{"compound": "P substituting for Rh at the coincidence interface of RhAl(110) with O-terminated α-quartz SiO2(0001)", "system": "one solute atom per 1.25 nm², matched at 10:6 surface cells, rotated by 0°, SiO2 strained by 0.9% and -1.1%", "method": "RPBE", "remark": "not checked against measurements; an idealized interface, with no sites tried inside the SiO2; the partner has distorted", "E_seg at the most stable segregation site, relative to a substitutional site in bulk RhAl (negative if bound) [eV]": -5.59}